three-N-backbonded Ga dangling bond plus NH2 near the interface between SiO2 and the polar faces of GaN, 0.7 Å into the GaN from interface 1, the Ga face, (0001), of GaN against SiO2; HISS (remark: one site in one model; the site was built around H, so may be tight; a lower structure may be missing; its depth differs with its charge; not checked against measurements); binding energy (positive if bound) relative to a free NH2 radical (charge +1 before and after): 1.57 eV
a Ga dangling bond (backed by two As and one O) with added NH2 near the interface of Al2O3 on cation-terminated In0.5Ga0.5As(001), 0.4 Å into the In0.5Ga0.5As from interface 1, the upper cation-terminated (001) face of In0.5Ga0.5As against Al2O3; DFT-r2SCAN (remark: one site in one model; the site was built around H, so may be tight; a lower structure may be missing; not checked against measurements); binding energy (positive if bound) relative to a free NH2 radical (charge 0 before and after): 3.38 eV; binding energy (positive if bound) relative to a free NH2 radical (Fermi level at the VBM of In0.5Ga0.5As): 2.82 eV; binding energy (positive if bound) relative to a free NH2 radical (Fermi level at mid-gap of In0.5Ga0.5As): 2.92 eV; binding energy (positive if bound) relative to a free NH2 radical (Fermi level at the CBM of In0.5Ga0.5As): 3.01 eV